Simulation summary

a mean-field microkinetic model on rev-vdW-DF2 (worse than guessing on published processes) gives thermal ALD of CoSi2 on Co/Si-terminated CoSi2(110) from Co(CO)3(NO), then Si3H8 (doses: 10 Pa for 2 s then 100 Pa for 10 s, with 5 s purges) (remark: this model missed its lab check; the model has no sink for the precursor's carbon, so any that stays limits growth; saturation is unsure, as dense layers rebuild the surface; no growth of CoSi2, with solid Si3N4 favoured; that may be false, as this functional puts deposition too far uphill) a net Co growth per cycle (200 °C) of 0.00 atoms/nm², a net Si growth per cycle (200 °C) of 0.00 atoms/nm², a net Co growth per cycle (300 °C) of 0.00 atoms/nm² and a net Si growth per cycle (300 °C) of 0.00 atoms/nm². a mean-field microkinetic model on RPBE//rev-vdW-DF2 (worse than guessing on published processes) gives thermal Co ALD on Co(0001) with Co(iPr-amd)2 as the precursor and Zn(C2H5)2 as the co-reactant (doses: 10 Pa for 2 s then 100 Pa for 10 s, with 5 s purges, iPr-amd: N,N'-diisopropylacetamidinate) (remark: this model missed its lab check; the precursor already loosens a ligand as it lands; the model has no sink for the precursor's carbon, so any that stays limits growth; the precursor may be bound too weakly, as this method favours another spin; saturation is unsure, as dense layers rebuild the surface; no growth of Co, with solid C favoured; that may be false, as this functional puts deposition too far uphill) a net Co growth per cycle (100 °C) of 0.00 atoms/nm², a net Co growth per cycle (200 °C) of 0.00 atoms/nm², a net Co growth per cycle (300 °C) of 0.00 atoms/nm² and a net Co growth per cycle (400 °C) of 0.00 atoms/nm². a mean-field microkinetic model on rev-vdW-DF2 (worse than guessing on published processes) predicts that thermal ALD of CoSi on Co/Si-terminated CoSi(100) from CoCp2, then SiHCl3, then H2 (doses: 10 Pa for 2 s then 100 Pa for 10 s then 100 Pa for 10 s, with 5 s purges) (remark: this model missed its lab check; growth from the precursor alone may be false; the model has no sink for the precursor's carbon, so any that stays limits growth; some by-products' volatility is assumed; self-limited growth) has a net Co growth per cycle (400 °C) of 1.8 atoms/nm² and a net Si growth per cycle (400 °C) of 1.8 atoms/nm².